{"formula": "Ba3Mg4La(110) surface", "sg": "P4/mmm", "case": "5.9 Å film", "xc": "PET-OMAD-S (machine-learned potential)", "surface energy [J/m²]": 0.36}
{"formula": "FeRh3Al2", "sg": "P4/mmm", "case": "(101) surface, 5.6 Å film", "xc": "GGA-PBEsol", "work function [eV]": 4.32}
{"formula": "WPt4(110) surface", "sg": "I4/m", "case": "4.4 Å film", "xc": "r2SCAN+D3(BJ)-ATM+SOC", "density of states within about 0.2 eV of the Fermi level [states/eV per atom]": 1.020}
{"formula": "Hf2VSnS8", "sg": "P2/m", "xc": "rVV10", "magnetic moment [μB per atom]": 0.08}
{"formula": "Al2B3As3Sb2", "sg": "C2", "case": "Sn on the Al site (Sn_Al) (site 2 of 2), 1 in 10", "xc": "HSE", "density of states within about 0.4 eV of the Fermi level [states/eV per atom]": 0.176}
{"formula": "BaPt3Cu2", "sg": "P6/mmm", "case": "La on the Ba site (La_Ba), 1 in 6", "xc": "HSE", "density of states within about 0.4 eV of the Fermi level [states/eV per atom]": 0.228}
{"formula": "Ga5Al3P2As6", "sg": "Pm", "case": "neutral Ga vacancy (site 2 of 5), 32-atom cell", "xc": "r²SCAN", "mean outward shift of the defect site's first shell of neighbours [Å]": -0.067, "largest shift of a host atom [Å]": 0.162}
{"formula": "ZrTi3Mn2", "sg": "P4/mmm", "case": "Co on the Mn site (Co_Mn), 25% Co", "xc": "HSE", "density of states within about 0.4 eV of the Fermi level [states/eV per atom]": 0.510}
{"formula": "WCoPt2(100) surface", "sg": "I4/mmm", "case": "5.7 Å film", "xc": "PBEsol+DMFT", "computed band gap [eV]": 0.00}
{"formula": "TiCoAl", "sg": "Cmcm", "case": "(100) surface, 7.7 Å film", "xc": "HSE12", "computed band gap [eV]": 0.00}
{"formula": "CaMg6Cu6", "sg": "P6/mmm", "case": "neutral vacancy on the Mg sublattice (V_Mg) (12-fold site), 39-atom cell", "xc": "r²SCAN", "mean outward shift of the defect site's first shell of neighbours [Å]": -0.051, "largest shift of a host atom [Å]": 0.749}
{"formula": "La2Pd6P", "case": "slab model of the (0001) surface, about 11 Å thick (on the ordered crystal's own axes), with Cu for the outermost Pd", "xc": "GGA-PBEsol", "density of states within about 0.2 eV of the Fermi level [states/eV per atom]": 0.507}
{"formula": "IrAgCu2Al4", "sg": "P3m1", "case": "neutral Al antisite on the Cu site (Al_Cu) (13-fold site), 32-atom cell", "xc": "OFR2", "density of states within about 0.4 eV of the Fermi level [states/eV per atom]": 0.241}
{"formula": "Pd6ZnSi", "sg": "I4/mmm", "xc": "rev-vdW-DF2", "remark": "doubtful: it includes the strain energy of another functional's geometry", "formation energy [eV per atom]": -0.36}
{"formula": "NbS (niobium monosulfide)", "sg": "P3m1", "case": "Lu on the Nb site (Lu_Nb), 1 in 18", "xc": "GGA-PBEsol", "substitution energy [eV]": -1.38}
{"formula": "RuPd5GeSi2", "sg": "Amm2", "case": "(110) surface, 3.5 Å film", "xc": "HSE", "density of states within about 0.2 eV of the Fermi level [states/eV per atom]": 0.269}